Calculations on ordered Ba₀.₅Sr₁.₅NBr (Pm) with DFT (LDA) (remark: doubtful: it includes the strain energy of another functional's geometry) yield an energy relative to the composition-weighted average of Sr₂NBr and Ba₂NBr in their R3̄m forms of 12.86 meV atom⁻¹.